1. CaRuRhC2 in No. 119: DFT-r2SCAN cell volume per atom 14.0 Å³/atom
2. Pt4NiCu5 in C2/m, (110) surface, 10.9 Å film: DFT-PBEsol surface energy 2.28 J m-2
3. MgSc2Au in P4/mmm: DFT (LDA) density of states within about 0.4 eV of the Fermi energy 0.798 states/eV per atom
4. RhPt2Bi4 in No. 12, (001)-oriented surface, 18.2 Å thin film: DFT-PBEsol surface energy 1.13 J m-2